Computed values

Formula  System  Functional  Remark  min(apc, bpc, cpc) [Å]  Intermediate pseudocubic lattice constant [Å]  Largest of the three pseudocubic cell lengths [Å]
charge-compensated Nd-doped tetragonal ZrO₂ (P42/nmc) with Nd on 6.25% of cation sites and vacancies on 1.56% of O sites  in-plane lattice fixed to the polar phase's (111) plane at 0% biaxial strain, most stable orientation of this phase, one Zr₃₀Nd₂O₆₃ special quasirandom structure  LDA  not checked against measurements  5.057  5.088  5.118
silicon-doped tetragonal Hf₀.₅Zr₀.₅O₂ (P42/nmc) with 3.12% of cation sites taken by Si and 3.12% of O sites empty without charge compensation  stress-free, Zr₁₆Hf₁₅SiO₆₂ SQS supercell, one configuration  PBEsol  not checked against measurements  5.043  5.050  5.151
monoclinic Hf₀.₅Zr₀.₅O₂, space group P21/c, with La on 6.25% and Ta on 6.25% of cation sites  stress-free, Hf₁₄Zr₁₄La₂Ta₂O₆₄ SQS supercell, one configuration  PBEsol  not checked against measurements  5.147  5.219  5.312
antipolar orthorhombic (Pbca) ZrO2 with Si on 3.12% of the cation sites  stress-free, one quasi-random Zr31SiO64 cell  PBEsol  not checked against measurements  5.011  5.070  5.231
t-ZrO₂ (space group P42/nmc) co-doped with 3.12% Al and 3.12% Gd on cation sites plus 1.56% compensating V_O per O site  stress-free, Zr₃₀AlGdO₆₃ SQS supercell, one configuration  HSE06  not checked against measurements  5.081  5.081  5.198
charge-compensated Y-doped tetragonal HfO₂ (P42/nmc) with Y on 6.25% of cation sites and vacancies on 1.56% of O sites  in-plane lattice fixed to the polar phase's (001) plane at +1% biaxial strain, most stable orientation of this phase, one Hf₃₀Y₂O₆₃ special quasirandom structure  r²SCAN+rVV10  not checked against measurements; the tetragonal cell is distorted, and is tetragonal only on average  5.085  5.092  5.297
monoclinic Hf₀.₅Zr₀.₅O₂, space group P21/c, with Ge substituted on 6.25% of the cation sublattice  in-plane lattice fixed to the polar phase's (001) plane at -2% biaxial strain, most stable orientation of this phase, one Hf₁₅Zr₁₅Ge₂O₆₄ special quasirandom structure  LDA  not checked against measurements  4.877  5.110  5.300
tetragonal (P42/nmc) ZrO₂ with uncompensated O vacancies on 1.56% of the O sites  constrained to polar-phase (111) (ε_biaxial = 0%), own most stable orientation, Zr₃₂O₆₃ per cell  LDA  not checked against measurements  5.030  5.031  5.128
O-deficient, Nd-doped monoclinic HfO₂ (P21/c), 6.25% of cation sites holding Nd and 1.56% of O sites empty for charge neutrality  stress-free, Hf₃₀Nd₂O₆₃ SQS supercell, one configuration  r2SCAN  not checked against measurements  5.139  5.218  5.312
t-HfO₂ (space group P42/nmc) co-doped with 6.25% Al and 6.25% Sc on cation sites plus 3.12% compensating V_O per O site  stress-free, Hf₂₈Al₂Sc₂O₆₂ SQS supercell, one configuration  r2SCAN  not checked against measurements; the tetragonal cell is distorted, and is tetragonal only on average  5.056  5.076  5.151
monoclinic Hf₀.₅Zr₀.₅O₂ (P21/c)  in-plane lattice fixed to the polar phase's (011) plane at -2% biaxial strain, most stable orientation of this phase, one Hf₁₆Zr₁₆O₆₄ special quasirandom structure  r2SCAN  not checked against measurements  5.145  5.161  5.401
P21/c-phase ZrO₂ with 6.25% of cation sites Al, 3.12% of cation sites Ge and 1.56% of O sites vacant to compensate charge  stress-free, Zr₂₉Al₂GeO₆₃ SQS supercell, one configuration  HSE06  not checked against measurements  5.112  5.143  5.329
O-deficient, Sr-doped monoclinic Hf₀.₅Zr₀.₅O₂ (P21/c), 3.12% of cation sites holding Sr and 1.56% of O sites empty for charge neutrality  in-plane lattice fixed to the polar phase's (111) plane at +1% biaxial strain, most stable orientation of this phase, one Zr₁₆Hf₁₅SrO₆₃ special quasirandom structure  r2SCAN  not checked against measurements  4.957  5.126  5.318
antipolar orthorhombic (Pbca) ZrO2 with Y on 3.12% of the cation sites and Ta on 3.12% of the cation sites  stress-free, one quasi-random Zr30YTaO64 cell  r2SCAN  not checked against measurements  5.049  5.102  5.271
antipolar orthorhombic (Pbca) Hf₀.₅Zr₀.₅O₂ doped with 12.5 cat.% Gd, charge-compensated by oxygen vacancies on 3.12% of the O sites  stress-free, Hf₁₄Zr₁₄Gd₄O₆₂ SQS supercell, one configuration  PBEsol  not checked against measurements  5.065  5.127  5.259
tetragonal P42/nmc HfO₂  film constrained in plane to the (111) net of the polar phase, biaxially strained by -1%, in its own energetically favored orientation  r2SCAN  not checked against measurements; the tetragonal cell has distorted in this method  5.110  5.115  5.134